{"formula": "(1 0 -1) monoclinic MnCoSi2 surface", "sg": "P2_1, monoclinic", "xc": "r²SCAN", "work function [eV]": 4.77}
{"formula": "(0 0 1) tetragonal BaSrSb surface", "sg": "I4/mmm, tetragonal", "xc": "r2SCAN+rVV10", "surface energy [J/m²]": 0.44}
{"formula": "hexagonal Cs3Na2CuAs2", "sg": "P6_3/mmc, hexagonal", "xc": "HSE06", "calculated least direct gap [eV]": 1.02, "calculated band gap with spin-orbit coupling [eV]": 0.93}
{"formula": "tetragonal HgIn2SnP4", "sg": "P-42m, tetragonal", "xc": "HSE06", "calculated least direct gap [eV]": 0.70}